B2GP-PLYP-D3(BJ)//ωB97X-D3(BJ) predicts that the gas-phase dissociative ionization e⁻ + TiCl(OEt) → Ti(OEt)⁺ + Cl + 2 e⁻ (remark: not checked against measurements) has a thermochemical onset at 0 K of 11.29 eV.